* a single V adatom on bare θ-TaN(0001), ending in Ta: RPBE (remark: the same calculation in r2SCAN+rVV10 missed its lab check on barriers) minimum activation energy for surface diffusion by hopping 0.124 eV
* Ru monomer on monolayer MoSe2: r²SCAN+rVV10 in VASP (remark: this method missed its lab check on barriers) minimum activation energy for surface diffusion by hopping 0.961 eV
* Co monomer on Pt(100): RPBE (remark: the same calculation in r2SCAN+rVV10 missed its lab check on barriers) minimum activation energy for surface diffusion by hopping 0.983 eV, barrier for replacement of a surface-layer atom by the adatom (exchange process) 0.501 eV
* isolated Mo adatom on monolayer WS2 under 3% biaxial tensile strain: r²SCAN+rVV10 (remark: this method missed its lab check on barriers; the adatom is metastable, as it's lower once it enters or rearranges the surface; it may sink or react before it hops; assumes that the spin changes freely along the path) minimum activation energy for surface diffusion by hopping 1.262 eV
* a single Fe adatom on bare ZrN(100): RPBE (remark: the same calculation in r2SCAN+rVV10 missed its lab check on barriers; the program warned about an electronic state) minimum activation energy for surface diffusion by hopping 0.778 eV
* single Co adatom on a coherently strained Pd bilayer on a substrate of Mo(110): r²SCAN+rVV10 (remark: not checked against measurements; probably depends on the cell's size; the added element's arrangement is assumed) minimum activation energy for surface diffusion by hopping 0.640 eV, barrier for replacement of a surface-layer atom by the adatom (exchange process) 0.678 eV
* In monomer on Ag(100): RPBE (remark: the same calculation in r2SCAN+rVV10 missed its lab check on barriers) minimum activation energy for surface diffusion by hopping 0.222 eV, barrier for replacement of a surface-layer atom by the adatom (exchange process) 0.431 eV
* Ga/H/Si(100)-(2×1) (single Ga adatom, one H per dimer atom): r²SCAN+rVV10 (remark: this method missed its lab check on barriers) minimum activation energy for surface diffusion by hopping 0.125 eV, hopping diffusion barrier along the second easiest direction 0.268 eV